DFT results

VPt2Pd6 (Fmmm) by DFT (r2SCAN) → lattice parameter a 3.867 angstrom, unit cell dimension b 11.68 angstrom, c lattice constant 11.72 angstrom, theoretical density 13.55 g/cm3, mean nearest-neighbour distance 2.693 angstrom, shortest nearest-neighbor distance 2.670 angstrom
CaZnAsH (R-3m, No. 166), (11-20) surface plane, film 8.2 angstroms in thickness by HISS → E_vac − E_VBM 4.82 eV
EuAg5 (P6/mmm, No. 191), K_Eu, on 1 of 6 sublattice sites by DFT (r2SCAN) → density of states N(E) averaged over approximately EF ± 0.4 eV 0.911 states/eV per atom, spin polarization around the Fermi energy 63.71 %, net spin magnetic moment per cell 36.49 μB, maximum local spin moment 6.975 μB
SrCu (Pnma, No. 62), Hf_Sr (7-fold site), on 1 of 16 sublattice sites by BEEF-vdW → density of states N(E) averaged over approximately EF ± 0.4 eV 0.622 states/eV per atom
La2Zn5Al3 (P-4m2, No. 115), C_i (q = 0), 30-atom simulation cell by hybrid DFT (HSE06) → density of states N(E) averaged over approximately EF ± 0.4 eV 0.336 states/eV per atom
Cs3TeO3F3 (R3, No. 146), N_O, on 1 of 9 sublattice sites by SevenNet-l3i5 (machine-learned potential) → substitution energy E_sub 4.81 eV
TiAg2Al9 (P4/mmm, No. 123), V_Al (q = 0) (site 2 of 4), 48-atom simulation cell by r2SCAN+D3(BJ) → density of states N(E) averaged over approximately EF ± 0.4 eV 0.397 states/eV per atom
Ag2SbTe2Se (Cmc2_1, No. 36) by DFT (LDA) → density of states N(E) averaged over approximately EF ± 0.4 eV 0.640 states/eV per atom
Zr4AlC2Sb (P-6m2), (11-20) surface, 6.7 Å film by hybrid DFT (HSE06) → WF 3.31 eV
AlB3N4 (R3m, No. 160), (11-20) surface plane, film 6.7 angstroms in thickness by DFT-PBEsol → calculated energy band gap 1.88 eV
Ni2AgCu5 (Pmm2, No. 25) by DFT-PBEsol (remark: without LO-TO splitting) → ω_max(Γ) 267 cm^-1
LiVN2 (I-42d), Sn substituting for V, 1 in 10 by hybrid DFT (HSE06) → net spin magnetic moment per cell 1 μB, maximum local spin moment 0.104 μB
Y3Co7Si2 (C2/m), Al substituting for Si, 1 in 6 by DFT (r2SCAN) → lattice parameter a 8.879 angstrom, unit cell dimension b 5.129 angstrom, c lattice constant 8.258 angstrom, average distance from the dopant site to its 6 nearest neighbors 2.427 angstrom, change in average atomic volume 0.680 %
Zr3PtN (Cmcm, No. 63), (110) surface plane, film 9.6 angstroms in thickness by DFT-PBEsol → density of states N(E) averaged over approximately EF ± 0.2 eV 0.724 states/eV per atom
Cu2HgIn2S5 (Cm, No. 8), (010) surface plane, film 3.9 angstroms in thickness by MACE-MPA-0 (machine-learned potential) → γ_surf 0.27 J m-2
UCoP2 (P4/nmm), (100) surface, 3.7 Å film by DFT-PBEsol → density of states N(E) averaged over approximately EF ± 0.2 eV 1.727 states/eV per atom, spin polarization around the Fermi energy 64.74 %, maximum local spin moment 1.719 μB